(110) spinel Ga2O4Zn surface, terminated by a half layer of O, with a half layer of Ga, a half layer of O and ZnGaO2 beneath / DFT (r2SCAN) / change in distance of the outermost O atoms from the slab midplane on relaxation: 0.08 angstrom
(001) C4NbTi4 surface [I4/m], C4NbTi4-terminated, with C4NbTi4 beneath / DFT (r2SCAN) / surface formation energy: 1.85 J/m2
hexagonal BaAl2O4 [P63], interstitial Al / hybrid DFT (HSE06) / E(3+/1+) - E_VBM: 4.28 eV / E_CBM - E(3+/1+): 1.52 eV / E(1+/0) - E_VBM: 4.99 eV / donor ionization energy (1+/0): 0.81 eV
(001) GaInSe3TeZn surface [P1], terminated by a half layer of Ga, with 2 Se beneath, from the bulk band edges / hybrid DFT (HSE06) / electron affinity: 4.53 eV
(112) Nb5Si3 surface [I4/mcm], Nb-terminated, with 4 Si beneath / DFT (r2SCAN) / vacuum work function: 4.51 eV
(10-11) DyPPt surface [P-6m2], P-terminated, with Dy beneath / DFT (r2SCAN) / vacuum work function: 3.98 eV
Pt2SnS6 [C2/m], Sn vacancy / r2SCAN+rVV10 with HSE06 band edges (remark: further charges may be stable) / ZPL energy for hole capture by the -2 charge state: 1.32 eV / lattice relaxation energy for hole capture by the -2 charge state: 0.17 eV / average phonon energy for hole capture in charge state -2: 19 meV / lower limit on the Huang–Rhys factor for hole capture by a center of charge -2: 9.4 / classical NMP hole-capture barrier (initial charge state -2): 1.89 eV / luminescence band maximum for radiative capture of a hole by the defect with charge -2: 1.15 eV
BeS4Zn3 [I-42m], beryllium vacancy (VBe) / r2SCAN with HSE06 band edges (remark: further charges may be stable) / number of unpaired spins in charge state +2: 0.00 / number of unpaired spins in charge state 0: 0.00 / number of unpaired spins in charge state -1: 1 / number of unpaired spins in charge state -2: 0.00
Bi3InMo2O12 [C2/c], substitutional tin impurity at the indium site (SnIn), in the growth regime where the defect forms most readily / r2SCAN with HSE06 band edges (remark: further charges may be stable) / E_form (E_F at midgap): -0.51 eV
FRhS [P3m1], fluorine antisite on the sulfur site (FS) / DD-RSH-CAM (remark: further charges may be stable) / E(1+/1-) - E_VBM: 1.28 eV / E_CBM - E(1+/1-): 1.10 eV
(010) orthorhombic BaO3Pu surface, BaO-terminated, with O beneath, from the bulk band edges / hybrid DFT (HSE06) / electron affinity: 0.80 eV
(311) Ca3O7Zr2 surface [Cmcm], terminated by a half layer of O, with 2 Ca, a half layer of O and O beneath, from the bulk band edges / DFT (r2SCAN) / electron affinity: 1.55 eV
B2BeNa2O5 [C2/c], substitutional silicon impurity at the boron site (SiB), in the growth regime where the defect forms most readily / r2SCAN with HSE06 band edges / E_form (E_F at midgap): 0.82 eV
BiIrSe [P213], (110) surface, ending in half a plane of Se over Ir, from the bulk band edges / hybrid DFT (HSE06) / ionisation energy: 5.17 eV
(110) MgMnO6Si2 surface [C2/c], O-terminated, with Mn beneath, from the bulk band edges / hybrid DFT (HSE06) / electron affinity: 2.56 eV
(10-11) Hf5S8 surface [R-3m], terminated by a half layer of S, with 2 Hf beneath / DFT (r2SCAN) / vacuum work function: 5.27 eV